Simulation summary

fluorinated monoclinic ZrO2(-111), with 18.0 F per nm², etch step *ZrF5 + HCl(g) → *ZrF5-Cl + H (on 1 O) (HCl splitting its H-Cl bond), 1.33 nm² cell by r2SCAN+rVV10 (remark: the surface is metastable, as it has a lower form) -> Zr-Cl distance at the transition state (a bond that the reaction forms) 2.48 Å, Cl-H distance at the transition state (a bond that the reaction breaks) 1.78 Å